First-principles data

With DFT-PBEsol, we obtain for Na<sub>2</sub>InSbIBr<sub>5</sub> in P1, no. 1 (remark: without LO-TO splitting) a maximum zone-center phonon frequency (no LO-TO splitting) of 163 1/cm.

Calculations on VW<sub>3</sub>CN<sub>3</sub> in P-6m2, no. 187 with PET-OMAD-S (machine-learned potential) (remark: without LO-TO splitting) yield a maximum zone-center phonon frequency (no LO-TO splitting) of 685 1/cm.